Calculated properties

Crystal, Symmetry, System, Method, Exothermicity of the H2 uptake reaction [eV per molecule], H2 mass uptake (step 1) [%], Exothermicity of the O2 uptake reaction [eV per molecule], O2 mass uptake (step 1) [%]
Tb2MgPd2, P4/mbm, species: H2 O2, r²SCAN, 1.74, 0.36, 12.01, 4.3